Computed values

Formula & System & Theory & Remark & Result \\
\hline
pristine Cu(111) & ordered monolayer of the thiol C12H10S (R-SH → RS* + ½ H2, R = biphenyl-4-yl), surface density 3.64 molecules per nm², 1 in each cell & r2SCAN+rVV10 on rev-vdW-DF2 geometries & this kind of calculation missed its lab check; without the metal adatoms that real thiolates bind; such changes were mostly too negative & coating-induced work function change -1.10 eV \\
clean (0001) facet of α-phase Al$_2$O$_3$ & ordered monolayer of the amine C12H27N (R-NH2 → RNH2*, R = dodecyl), surface density 3.41 molecules per nm², 2 in each cell & rev-vdW-DF2 & this kind of calculation missed its lab check; such changes were mostly too negative & WF shift vs. uncoated substrate (flat-band vacuum-level step) -2.34 eV \\
pristine Mo(110) & ordered monolayer of the thiol C8H18S (R-SH → RS* + ½ H2, R = octyl), surface density 4.77 molecules per nm², 1 in each cell & BEEF-vdW on rev-vdW-DF2 geometries & this kind of calculation missed its lab check; such changes were mostly too negative & coating-induced work function change -1.90 eV \\
bare (111)-oriented Cu$_2$O surface & ordered monolayer of the phosphonic acid C11H23O3P (R-PO(OH)2 → RPO3H* + H*, R = undec-10-enyl, H* on a surface anion), surface density 3.23 molecules per nm², 1 in each cell & BEEF-vdW on rev-vdW-DF2 geometries & this kind of calculation missed its lab check; such changes were mostly too negative; a non-stoichiometric surface may be more stable; includes a rearrangement of the surface & WF shift vs. uncoated substrate (flat-band vacuum-level step) -0.56 eV \\
bare m-HfO$_2$(001) surface & ordered monolayer of the alcohol C8H18O (R-OH → RO* + H*, R = octyl, H* on a surface anion), surface density 2.53 molecules per nm², 2 in each cell & rev-vdW-DF2 & this kind of calculation missed its lab check; such changes were mostly too negative & WF shift vs. uncoated substrate (flat-band vacuum-level step) -1.04 eV \\
pristine Co(0001) & ordered monolayer of the phosphonic acid C11H25O4P (R-PO(OH)2 → RPO3H* + ½ H2, R = 11-hydroxyundecyl), surface density 3.81 molecules per nm², 1 in each cell & optB88-vdW on rev-vdW-DF2 geometries & this kind of calculation missed its lab check; such changes were mostly too negative; noisy by about 0.05 eV & coating-induced work function change -1.66 eV \\
anatase-type TiO$_2$ with a clean exposed (101) plane & ordered monolayer of the sulfonic acid C12H26O3S (R-SO3H → RSO3* + H*, R = dodecyl, H* on a surface anion), surface density 2.58 molecules per nm², 1 in each cell & rev-vdW-DF2 & this kind of calculation missed its lab check; such changes were mostly too negative & WF shift vs. uncoated substrate (flat-band vacuum-level step) -0.15 eV \\
pristine W(110) & ordered monolayer of the phosphonic acid C6H7O3P (R-PO(OH)2 → RPO3H* + ½ H2, R = phenyl), surface density 3.54 molecules per nm², 1 in each cell & rev-vdW-DF2 & this kind of calculation missed its lab check; such changes were mostly too negative & coating-induced work function change -2.27 eV \\
pristine Ag(111) & ordered monolayer of the phosphonic acid C12H27O3P (R-PO(OH)2 → RPO3H* + ½ H2, R = dodecyl), surface density 3.47 molecules per nm², 1 in each cell & BEEF-vdW on rev-vdW-DF2 geometries & this kind of calculation missed its lab check; such changes were mostly too negative & coating-induced work function change -0.40 eV \\
pristine Ru(0001) & ordered monolayer of the carboxylic acid C12H24O3 (R-COOH → RCOO* + ½ H2, R = 11-hydroxyundecyl), surface density 3.97 molecules per nm², 1 in each cell & BEEF-vdW on rev-vdW-DF2 geometries & this kind of calculation missed its lab check; such changes were mostly too negative & coating-induced work function change -2.49 eV \\